[TASK] interstitial H near the interface of amorphous HfO2 on amorphous InGa3Zn2O8, 1.2 Å into the amorphous InGa3Zn2O8 from interface 2, bonded to 1 O at charge +1, bonded to 2 Zn at charge -1 (remark: one site in one model; shallow levels aren't counted): stable charge state across the a-InGa3Zn2O8 band gap = 1 e
[r²SCAN] O-deficient site (V_O) with added H close to the a-Al2O3/a-InGa3Zn2O8 interface, 4.9 Å into the amorphous InGa3Zn2O8 from interface 1 (remark: one site in one model; shallow levels aren't counted; the passivant doesn't stay bonded at the defect; includes a wider rearrangement of the stack; its depth differs with its charge): stable charge state across the a-InGa3Zn2O8 band gap = 3 e